Calculated properties

tetragonal FrRb$_{2}$TaO$_{4}$ (space group I$\bar{4}$2m, #121), +1% equibiaxial strain in (001); DFT (r2SCAN); strain normal to the (001) plane -1.215 %
monoclinic Y$_{2}$Mn$_{2}$CSi$_{2}$ (space group C2/m, #12), P = 1.5 GPa; rMS-RPBEl; density of states within about 0.2 eV of the Fermi level 0.545 states/eV per atom; spin polarisation near the Fermi level -11.22 %; largest spin moment on one atom 1.617 μB